First-principles data

r2SCAN gives MgNiGe (100) in Pnma, #62 (terminated by a half-occupied layer of Mg over Ni, Ge, Ge, Ni, 2 Mg and Ni) a work function φ of 3.3 eV. r2SCAN+rVV10 gives CuMnTe4 (100) in P2/m, #10 (terminated by Te over Te and CuMn) a perpendicular relaxation of the outermost tellurium atoms away from the slab's central plane of 0.07 Å. r2SCAN predicts that FeCoSn4 (110) in I422, #97 (terminated by Sn over FeCo) has a work function φ of 4.4 eV. r2SCAN gives CaCu2Ge2 (103) in I4/mmm, #139 (terminated by Cu over Ge) a surface energy σ of 0.9 J m⁻².